Computed values

1. GeSiO4 (space group #65), -2% uniaxial strain along [001]: rigid-ion Morse (force field) average volume per atom 9 Å³ per atom
2. Sr2TiFeO6 (space group #225), +1.5% uniaxial strain along [110]: DFT (PBEsol) (remark: doubtful) average volume per atom 11 Å³ per atom
3. MgCd3ZnTe5 (space group #8): optB86b-vdW (remark: doubtful: it includes the strain energy of another functional's geometry) formation energy per atom -0.5 eV atom⁻¹
4. ZrTi2N3 (space group #164), +1.5% uniaxial strain along [0001], other dimensions held: DFT (PBE) average distance from each atom to its closest neighbor 2.178 angstrom, shortest N nearest-neighbour distance 2.158 angstrom, largest N–ligand distance in the first coordination shell 2.272 angstrom